1. hexagonal MoS4Ti in P-6m2, #187: PBE+D3(BJ) (remark: doubtful) N(E) within ~0.2 eV of EF 0.200 states/eV per atom
2. monoclinic ordered Hf0.5Ti0.5I4 in P2, #3: PBE+D3(BJ) ΔEf -1.16 eV atom⁻¹
3. trigonal Al2GaN3 in P3m1, #156, [0001] axis strained by +3%, remaining dimensions unchanged: DFT-PBEsol (remark: without LO-TO splitting) top zone-centre optical mode 733 cm-1
4. orthorhombic Ge2Li2Ni2O7 in Ama2, #40: PBE+U a-axis lattice constant 13.97 Å, cell length b 9.562 Å, c-axis length 5.185 Å
5. rhombohedral InLiO2 in R-3m, #166: DFT-PBEsol (remark: doubtful) mh* (harmonic average over directions) 1.115 mₑ
6. tetragonal BaNbO6SrTi in P4mm, #99: DFT-PBEsol a-axis lattice constant 4.001 Å, c-axis length 7.989 Å, density 5.995 g/cm^3, mean NN distance 2.142 Å, minimum first-shell distance around O 1.952 Å, longest center-to-vertex distance in the O coordination polyhedron 2.033 Å
7. cubic AsGd in Fm-3m, #225: DFT-PBE N(E) within ~0.2 eV of EF 0.118 states/eV per atom, degree of spin polarisation around EF 12.78 %, largest local spin magnetic moment μ_spin 6.977 μ_B
8. hexagonal ordered CsZnCl1.5Br1.5 in P-6m2, #187, (10-10) plane strained biaxially by +1.2%: PBE0@PBE theoretical electronic band gap 5.44 eV